{"formula": "polar orthorhombic ZrO2", "case": "biaxially strained by -3% in the (010) plane", "xc": "DFT (r2SCAN)", "E(ε) − E(0) [meV atom⁻¹]": 26.67, "⟨σ_∥⟩ (tension positive) [GPa]": -12.29}
{"formula": "wadsleyite (Mg2SiO4)", "case": "biaxially strained by +2.4% in the (001) plane", "xc": "DFT (PBEsol)", "E(ε) − E(0) [meV atom⁻¹]": 10.87, "⟨σ_∥⟩ (tension positive) [GPa]": 7.444}
{"formula": "AlB5N6", "sg": "P3m1", "case": "biaxially strained by -3.6% in the (10-10) plane", "xc": "PET-MAD-S 1.6 (machine-learned potential)", "E(ε) − E(0) [meV atom⁻¹]": 50.66, "⟨σ_∥⟩ (tension positive) [GPa]": -36.41}
{"formula": "Sr3V2O8", "sg": "R-3m", "case": "-1.5% biaxial strain in the (0001) plane", "xc": "DFT (PBEsol)", "E(ε) − E(0) [meV atom⁻¹]": 2.958, "⟨σ_∥⟩ (tension positive) [GPa]": -2.089}
{"formula": "Sn3P4", "sg": "P-43m", "case": "biaxially strained by +0.8% in the (111) plane", "xc": "PET-OMAD-S+D3(BJ) (machine-learned potential)", "E(ε) − E(0) [meV atom⁻¹]": 0.889, "⟨σ_∥⟩ (tension positive) [GPa]": 0.775}
{"formula": "wurtzite InN", "sg": "P63mc", "case": "shear strain of +2.25% between the [1-100] and [11-20] directions", "xc": "DFT (r2SCAN)", "E(ε) − E(0) [meV atom⁻¹]": 1.395, "shearing stress [GPa]": 1.269}
{"formula": "NaSrHfNbO6", "sg": "F-43m", "case": "biaxially strained by +2% in the (001) plane", "xc": "SevenNet-0+D3(BJ) (machine-learned potential)", "E(ε) − E(0) [meV atom⁻¹]": 12.86, "⟨σ_∥⟩ (tension positive) [GPa]": 7.443}
{"formula": "RbVBr6", "sg": "F-43m", "case": "+3% strain applied along the [001] axis", "xc": "DFT (r2SCAN)", "E(ε) − E(0) [meV atom⁻¹]": 0.488, "stress along the uniaxial loading direction (positive for tension) [GPa]": 0.169}